Simulation summary

With PET-OMat-S (machine-learned potential), we obtain for MgCd2Hg2Te5 (Imm2) (+3% biaxial strain in the (001) plane) an average volume per atom of 36.8 Å³ per atom.
Calculations on VCrB4 (Pmma) with r2SCAN+rVV10 yield an average volume per atom of 7.8 Å³ per atom.
With PBEsol, we obtain for CaAg2Si2 (I4/mmm) (-1.2% biaxial strain in the (100) plane) an average volume per atom of 18.2 Å³ per atom.
Calculations on MgPb3S2SeTe (I4mm) with CHGNet 0.3.0 (machine-learned potential) yield an average volume per atom of 28.9 Å³ per atom.